Calculated properties

formula & symmetry & case & theory & remark & result \\
\hline
Mn₂AlO₆ & No. 162 & (10-10) slab, slab thickness = 12.2 Å & DFT (PBEsol) & - & density of states within about 0.2 eV of the Fermi energy 0.371 states/eV per atom; near-EF spin polarization 97.15 %; largest on-site spin moment 2.304 Bohr magnetons \\
HfNiGe & No. 62 & (100) slab, slab thickness = 6.4 Å & HSE06 hybrid DFT & - & density of states within about 0.2 eV of the Fermi energy 0.294 states/eV per atom \\
CrMn2Co & P4/mmm & (110) surface, 4.0 Å film & optPBE-vdW & doubtful & density of states within about 0.2 eV of the Fermi energy 1.030 states/eV per atom; near-EF spin polarization -2.39 %; largest on-site spin moment 2.723 Bohr magnetons \\
Co₂Pt₂NiAl & No. 12 & - & MS-B86bl & - & density of states within about 0.2 eV of the Fermi energy 0.714 states/eV per atom; near-EF spin polarization -46.70 %; largest on-site spin moment 1.901 Bohr magnetons \\
NiCu₄ & No. 139 & - & DFT (PBEsol) & - & density of states within about 0.2 eV of the Fermi energy 0.516 states/eV per atom; VRH shear modulus G 64.50 GPa; VRH Young's modulus 172.9 GPa; elastic stiffness c11 280.9 GPa; elastic stiffness c12 99.70 GPa; elastic stiffness c13 161.2 GPa \\
ScNb₂B₄ & No. 71 & (100) slab, slab thickness = 7.8 Å & DFT (PBEsol) & - & density of states within about 0.2 eV of the Fermi energy 0.475 states/eV per atom \\
Rh₇In₃ & No. 12 & - & vdW-DF-cx & - & density of states within about 0.2 eV of the Fermi energy 1.138 states/eV per atom \\
Y₃PdAg₂ & No. 164 & (11-20) slab, slab thickness = 7.5 Å & r2SCAN+SOC & - & density of states within about 0.2 eV of the Fermi energy 0.844 states/eV per atom \\
NbMoS2Se2 & C2/m & sheet, 1 layer & rVV10 & - & density of states within about 0.2 eV of the Fermi energy 0.616 states/eV per atom \\
BaNi2SnSb & P4/nmm & (100) surface, 9.0 Å film & r2SCAN meta-GGA & doubtful & density of states within about 0.2 eV of the Fermi energy 0.821 states/eV per atom \\
RhCu₃Ga₃ & No. 176 & (0001) slab, slab thickness = 6.2 Å & HSE06 hybrid DFT & doubtful & density of states within about 0.2 eV of the Fermi energy 0.263 states/eV per atom \\
ScAl₂Si₂ & No. 164 & - & HSE06 hybrid DFT & - & density of states within about 0.2 eV of the Fermi energy 0.291 states/eV per atom \\
SrCa₂Zn₃ & No. 123 & (110) slab, slab thickness = 7.8 Å & DFT (PBEsol) & - & density of states within about 0.2 eV of the Fermi energy 0.874 states/eV per atom \\
CaAg₂Ga₂ & No. 129 & (100) slab, slab thickness = 4.3 Å & DFT (PBEsol) & doubtful & density of states within about 0.2 eV of the Fermi energy 0.667 states/eV per atom \\
CaNiCN & - & film, in (100) orientation,, thickness t ≈ 9 Å (ordered-cell indices), Sr substitution at the outermost Ca sites & rev-vdW-DF2 & - & density of states within about 0.2 eV of the Fermi energy 0.478 states/eV per atom \\
TaMo₃S₄Se₄ & No. 6 & two-dimensional crystal, 1-layer slab & r2SCAN+D3(BJ) & - & density of states within about 0.2 eV of the Fermi energy 0.276 states/eV per atom \\
LaTaSi₃ & No. 194 & (11-20) slab, slab thickness = 6.2 Å & HSE06 hybrid DFT & - & density of states within about 0.2 eV of the Fermi energy 0.501 states/eV per atom \\
Mg₂Ga & No. 155 & (10-10) slab, slab thickness = 4.6 Å & HSE06 hybrid DFT & doubtful & density of states within about 0.2 eV of the Fermi energy 0.365 states/eV per atom \\
MoReS₄ & No. 59 & two-dimensional crystal, 1-layer slab & r2SCAN+D3(BJ) & - & density of states within about 0.2 eV of the Fermi energy 0.535 states/eV per atom \\
NiSi2P3 & Imm2 & (100) surface, 5.2 Å film & DFT-LDA & - & density of states within about 0.2 eV of the Fermi energy 0.502 states/eV per atom \\
MgZr₂Mo & No. 123 & (110) slab, slab thickness = 4.8 Å & HSE12s & - & density of states within about 0.2 eV of the Fermi energy 0.844 states/eV per atom \\
Ti4Mo & P21/m & - & HISS & - & density of states within about 0.2 eV of the Fermi energy 0.599 states/eV per atom \\
Sn₃Se₄ & No. 166 & two-dimensional crystal, 1-layer slab & HSE06 hybrid DFT & doubtful & density of states within about 0.2 eV of the Fermi energy 0.359 states/eV per atom \\
WP₄ & No. 15 & (001) slab, slab thickness = 10.9 Å & rMS-RPBEl & - & density of states within about 0.2 eV of the Fermi energy 0.328 states/eV per atom \\